First-principles data

clean Mo(110), surface Mo atom (bonded to 10 Mo, and to F of the adsorbate; 0.1 Å above the adsorbate-free surface's top heavy atom; one of 4 alike) beside intact adsorbed TaF5, adsorbed at an areal density of 0.89/nm² | r2SCAN on r2SCAN+rVV10 geometries (remark: partly dissociated, with a bond stretched by over 18%) | Bader effective charge of molybdenum in the ground state 0.16 e | Mo Bader charge (core-hole state, incl. hole charge) -0.25 e | highest minus lowest initial-state Mo 3d5/2 core-level shift (CLS) among like atoms 0.20 eV